Simulation summary

WMo3N4 (P3m1), P3m1 order with 12% unlike pairs by LDA => DOS within ~0.4 eV of E_F 0.386 states/eV per atom, energy difference ΔE with respect to the P6̄m2 ordered configuration -19.61 meV per atom
Pd₄Se₃S₅ (R3, #146), under biaxial strain of +1% in the (101̄0) plane by GGA-PBEsol (remark: doubtful: the average over energy may be far from the value at the Fermi level itself, and can even change the other way) => DOS within ~0.4 eV of E_F 0.578 states/eV per atom
Au₉HgSn₂ (C2, #5), under biaxial strain of +1% in the (001) plane by GGA-PBE => DOS within ~0.4 eV of E_F 0.303 states/eV per atom, mean in-plane stress (negative in compression) 0.796 GPa
WS₂ (Fd3̄m, #227) by WC => DOS within ~0.4 eV of E_F 0.463 states/eV per atom
pyrite-type PtSb₂ (Pa3̄, #205) by WC => DOS within ~0.4 eV of E_F 0.162 states/eV per atom
Ru₂CoPdSi₈ (R3m, #160), at 6 GPa by WC => DOS within ~0.4 eV of E_F 0.345 states/eV per atom
RbC8 (Fddd), -0.75% uniaxial strain along [010] by PBE+D3 (remark: doubtful) => DOS within ~0.4 eV of E_F 0.183 states/eV per atom
linnaeite (Co₃S₄), under biaxial strain of +2% in the (001) plane by GGA-PBE => DOS within ~0.4 eV of E_F 0.685 states/eV per atom, E_strain 6.308 meV per atom, mean in-plane stress (negative in compression) 3.503 GPa
V₁₀Pb₃Si₃ (P6̄2m, #189) by AM05 => DOS within ~0.4 eV of E_F 0.874 states/eV per atom
Nb₃AsP₂ (Cm, #8), Cm chemical order, 25% hetero-pairs by LAK => DOS within ~0.4 eV of E_F 0.214 states/eV per atom
TaFe₆Si₆ (Cmmm, #65) by GGA-PBE (remark: doubtful) => DOS within ~0.4 eV of E_F 0.833 states/eV per atom, maximum site-projected spin moment 1.337 μ_B
Ru₅NiGe₃Si₃ (Imm2, #44), uniaxial strain ε = +1.6% along [010] by rSCAN => DOS within ~0.4 eV of E_F 0.399 states/eV per atom
SnSi₅C₂Ge₄ (Cm, #8), uniaxial strain ε = +2.4% along [100] by GGA-PBE => DOS within ~0.4 eV of E_F 0.073 states/eV per atom, E_strain 4.220 meV per atom, applied uniaxial stress (σ > 0 for tension) 3.091 GPa
DyRuSi (Pnma, #62) by r²SCAN => DOS within ~0.4 eV of E_F 0.952 states/eV per atom, DOS spin polarization near E_F -37.73 %, maximum site-projected spin moment 4.986 μ_B
RuCo2Ni2Si10 (I4mm), at 12 GPa by revTPSS => DOS within ~0.4 eV of E_F 0.251 states/eV per atom
Ti₂Ni₂GeSi (P2₁/m, #11), under biaxial strain of -0.5% in the (010) plane by LDA (remark: doubtful: the average over energy may be far from the value at the Fermi level itself, and can even change the other way) => DOS within ~0.4 eV of E_F 0.505 states/eV per atom
ZrTaNb4N6 (P3m1) by TPSS => DOS within ~0.4 eV of E_F 0.242 states/eV per atom
Nb₂TiWO₈ (Cm, #8) by r²SCAN => DOS within ~0.4 eV of E_F 0.329 states/eV per atom
Fe₂PtPdNi₈ (P2/m, #10) by GGA-PBEsol => DOS within ~0.4 eV of E_F 1.098 states/eV per atom, DOS spin polarization near E_F -56.41 %, maximum site-projected spin moment 2.960 μ_B
Ti₂NbN₃ (C2/m, #12) by rev-vdW-DF2 => DOS within ~0.4 eV of E_F 0.415 states/eV per atom
BaSr2Ru3O9 (Cmmm) by MS2 => DOS within ~0.4 eV of E_F 0.307 states/eV per atom, DOS spin polarization near E_F -54.01 %, maximum site-projected spin moment 1.344 μ_B
Hf2TaNbC4 (Imma), Imma order with 62% unlike pairs by SCAN => DOS within ~0.4 eV of E_F 0.273 states/eV per atom
Ag₄In₇Sb (R3m, #160) by GGA-PBE => DOS within ~0.4 eV of E_F 0.378 states/eV per atom
alpha-SnO (P4/nmm, #129) by PBE+D3(BJ) => DOS within ~0.4 eV of E_F 0.046 states/eV per atom, total-energy difference E − E_Cmc21 -123.3 meV per atom
CrTi6C4Zr (P-6m2) by GGA-PBEsol => DOS within ~0.4 eV of E_F 0.611 states/eV per atom, DOS spin polarization near E_F 2.96 %, maximum site-projected spin moment 2.499 μ_B
WTiV₂O₈ (C2/m, #12), uniaxial strain ε = +3% along [100] by GGA-PBE => DOS within ~0.4 eV of E_F 0.507 states/eV per atom, DOS spin polarization near E_F 72.38 %, maximum site-projected spin moment 1.504 μ_B, E_strain 4.320 meV per atom, applied uniaxial stress (σ > 0 for tension) 4.627 GPa
Sn₂Si₅C₂Ge₅ (R3m, #160) by GGA-PBE => DOS within ~0.4 eV of E_F 0.119 states/eV per atom
YSc₄AlN₆ (P4mm, #99), under biaxial strain of -2% in the (001) plane by vdW-DF-C09 (remark: doubtful: the average over energy may be far from the value at the Fermi level itself, and can even change the other way) => DOS within ~0.4 eV of E_F 0.032 states/eV per atom
NiCo2S4 (Fd-3m), -3.6% biaxial strain in the (110) plane by GGA-PBEsol => DOS within ~0.4 eV of E_F 0.490 states/eV per atom, mean in-plane stress (negative in compression) -9.969 GPa
Cr₂PCl (P4mm, #99) by LDA (remark: doubtful: the cell isn't fully relaxed) => DOS within ~0.4 eV of E_F 0.789 states/eV per atom, maximum site-projected spin moment 0.443 μ_B
Ru₄Rh₂CoCuAl₈ (Cmmm, #65) by GGA-PBEsol => DOS within ~0.4 eV of E_F 0.385 states/eV per atom
NiAuAg₆In₄ (Cm, #8) by LDA => DOS within ~0.4 eV of E_F 0.339 states/eV per atom